## Pb₂SnS₂I₂ in No. 12
DFT (r2SCAN) results
mean distance from Pb to its 3 nearest neighbours: 2.873 Å
mean distance from Sn to its 3 nearest neighbours: 2.916 Å

## Pb₂SnO₄ in No. 1
r2SCAN+rVV10 results
mean distance from Pb to its 3 nearest neighbours: 2.201 Å